Computed values

* KIBr2 (space group P63/mmc): LDA theoretical direct gap E_g,dir 1.621 eV
* rhombohedral ordered In0.5Ga0.5S (space group R3m), (0001) in-plane biaxial strain of -1%: rev-vdW-DF2 strain energy per atom 1.617 meV/atom, average in-plane stress (tensile positive) -1.088 GPa
* tetragonal intermetallic ZrAuIn2 (space group P4/mmm): GGA-PBEsol V/N 20.1 Å³ per atom
* HfIr3 (space group Pm-3m), at 2 GPa: HSE06 electronic density of states near the Fermi level (within about 0.2 eV) 0.478 states/eV per atom, ⟨v_F⟩ 6.207 10⁵ m/s
* Mg2Cd2ZnS5 (space group Cm): GGA-PBEsol heat of formation -0.98 eV/atom
* GaAlP2 (space group P21/m): r²SCAN (remark: without LO-TO splitting) top zone-centre optical mode 465 1/cm
* wurtzite GaN (space group P6_3mc): Stillinger-Weber (force field) lowest zone-center optical phonon frequency (negative if imaginary) 172.1 1/cm
* trigonal platinum tin oxide PtSnO (space group P3m1): rVV10 heat of formation -0.55 eV/atom
* cubic strontium bismuth bromide Sr3BiBr3 (space group Pm-3m): HISS (remark: without LO-TO splitting) top zone-centre optical mode 154 1/cm
* rhombohedral ordered AlAs0.5Sb0.5 (space group R3m), +0.5% uniaxial deformation along [11-20]: GGA-PBEsol V/N 26.1 Å³ per atom
* triclinic AlGaMgSeSTe2 (space group P1), (010) in-plane biaxial strain of +0.5%: r²SCAN unit cell dimension a 5.950 Å, lattice parameter b 5.969 Å, unit-cell parameter c 6.884 Å, density ρ 4.064 g/cm3, mean nearest-neighbor separation 2.429 Å, distance from Ga to its farthest first-shell neighbor 2.620 Å
* tetragonal AlIn2NSb2 (space group I-4m2): MACE-MPA-0 (machine-learned potential) V/N 26.1 Å³ per atom
* rhombohedral intermetallic Ca2Pd3Zn (space group R-3m): r²SCAN ab-plane electron-phonon resistivity at 300 K 12.20 uOhm cm, phonon-induced electrical resistivity in the c direction at 300 K 7.300 uOhm cm, electron-phonon coupling strength λ 0.168, electron MFP at 300 K 19.36 nm
* diamond (C), +1.2% uniaxial deformation along [111]: GGA-PBEsol strain energy per atom 2.758 meV/atom, uniaxial stress (tension positive) 14.02 GPa
* rhombohedral sodium mercury fluoride Na3HgF6 (space group R3): BEEF-vdW heat of formation -2.20 eV/atom
* CsCl-type MnZn, cell parameters taken from TaMn: vdW-DF theoretical bandgap 0.00 eV